Simulation summary

According to r2SCAN+rVV10, a shorted BaTiO3-based FeCAP (P4mm phase, (001) orientation) with Pt(001) electrodes (21 cation planes thick, ending in TiO2, fcc Pt strained to fit the film, abrupt single-domain model, planes counted from the interface that the polarization points away from) (remark: not checked against measurements) has a density of states at the Fermi level in cation plane 13 of 0.016 per eV per cation, a density of states at the Fermi level in cation plane 14 of 0.00044 per eV per cation, a density of states at the Fermi level in cation plane 15 of 0.053 per eV per cation, a density of states at the Fermi level in cation plane 16 of 0.0013 per eV per cation, a density of states at the Fermi level in cation plane 17 of 0.15 per eV per cation and a density of states at the Fermi level in cation plane 18 of 0.0027 per eV per cation.

At the r2SCAN+rVV10 level, a (001)-oriented SrRuO3/P4mm-PbTiO3/SrRuO3 heterostructure with SrO-terminated electrodes under short-circuit boundary conditions (17 cation planes thick, ending in TiO2, cubic perovskite SrRuO3 strained to fit the film, abrupt single-domain model, with Sn in place of all the outermost cations at its top interface, polarized away from the top interface, planes counted from the interface that the polarization points away from) (remark: not checked against measurements) shows a density of states at the Fermi level in cation plane 13 of 0.00087 per eV per cation, a density of states at the Fermi level in cation plane 14 of 0.00054 per eV per cation, a density of states at the Fermi level in cation plane 15 of 0.077 per eV per cation, a density of states at the Fermi level in cation plane 16 of 0.0024 per eV per cation and a density of states at the Fermi level in cation plane 17 of 0.076 per eV per cation.

According to r2SCAN+rVV10, a (001)-oriented ferroelectric BaTiO3 film (P4mm) sandwiched between short-circuited TiN(001) electrodes (17 cation planes thick, ending in BaO, rock-salt TiN strained to fit the film, abrupt single-domain model, planes counted from the interface that the polarization points away from) (remark: not checked against measurements; the electrode is strained by up to 6.1%) has a density of states at the Fermi level in cation plane 13 of 0.0031 per eV per cation, a density of states at the Fermi level in cation plane 14 of 0.28 per eV per cation, a density of states at the Fermi level in cation plane 15 of 0.0042 per eV per cation, a density of states at the Fermi level in cation plane 16 of 0.44 per eV per cation and a density of states at the Fermi level in cation plane 17 of 0.020 per eV per cation.